First-principles data

According to PBE0-D3(BJ), the gas-phase reaction SnMe2Cl2 → SnMe2Cl + Cl has a R(Sn-Cl_LG) in the reactant, LG = leaving group of 2.337 Å, a total Wiberg-Mayer bond order to the leaving ligand of 0.81, a relaxed force constant of the dissociating bond of 212 N/m, a Bader fragment charge of the leaving ligand before dissociation of -0.61 e and a ΔE$_{elec}$ for dissociation into unrelaxed fragments of 408 kJ mol⁻¹.
According to PBE0-D3(BJ), the gas-phase reaction SnCl2(NH2)2 → SnCl(NH2)2 + Cl has a R(Sn-Cl_LG) in the reactant, LG = leaving group of 2.324 Å, a total Wiberg-Mayer bond order to the leaving ligand of 0.79, a relaxed force constant of the dissociating bond of 219 N/m, a Bader fragment charge of the leaving ligand before dissociation of -0.59 e and a ΔE$_{elec}$ for dissociation into unrelaxed fragments of 383 kJ mol⁻¹.
According to PBE0-D3(BJ), the gas-phase reaction SnF3Cl → SnF3 + Cl has a R(Sn-Cl_LG) in the reactant, LG = leaving group of 2.264 Å, a total Wiberg-Mayer bond order to the leaving ligand of 0.93, a relaxed force constant of the dissociating bond of 277 N/m, a Bader fragment charge of the leaving ligand before dissociation of -0.49 e and a ΔE$_{elec}$ for dissociation into unrelaxed fragments of 352 kJ mol⁻¹.
At the PBE0-D3(BJ) level, the gas-phase reaction SnCl3(NEt2) → SnCl2(NEt2) + Cl shows a R(Sn-Cl_LG) in the reactant, LG = leaving group of 2.321 Å, a total Wiberg-Mayer bond order to the leaving ligand of 0.79, a relaxed force constant of the dissociating bond of 218 N/m, a Bader fragment charge of the leaving ligand before dissociation of -0.56 e and a ΔE$_{elec}$ for dissociation into unrelaxed fragments of 359 kJ mol⁻¹.
At the PBE0-D3(BJ) level, the gas-phase reaction SnCl(NH2)3 → Sn(NH2)3 + Cl shows a R(Sn-Cl_LG) in the reactant, LG = leaving group of 2.356 Å, a total Wiberg-Mayer bond order to the leaving ligand of 0.73, a relaxed force constant of the dissociating bond of 191 N/m, a Bader fragment charge of the leaving ligand before dissociation of -0.63 e and a ΔE$_{elec}$ for dissociation into unrelaxed fragments of 397 kJ mol⁻¹.